Computed values

Within HSE06 with spin-orbit coupling where it matters, averaged at 300 K, over all directions, ZnAl2As2Te (Cmc21) (carriers: holes) is found to have a mean hole mass in HSE06 of 0.49 mₑ. Ag2BeSiSe4 (Pc) (carriers: holes) was studied in HSE06 with spin-orbit coupling where it matters, averaged at 300 K, over all directions, where its mean hole mass in HSE06 equals 0.64 mₑ. chalcopyrite AgAlS2 (I-42d) was studied in HSE06 with spin-orbit coupling where it matters, averaged at 300 K, over all directions, where its mean hole mass in HSE06 equals 1.98 mₑ. Within HSE06 with spin-orbit coupling where it matters, averaged at 300 K, zinc-blende AlP is found to have a mean hole mass in HSE06 of 0.69 mₑ.